Calculated properties

Crystal	Space group	Method	Calculated Eg^dir [eV]
rhombohedral K1 Li1 O6 Ta2	#146	HSE06@PBE	4.675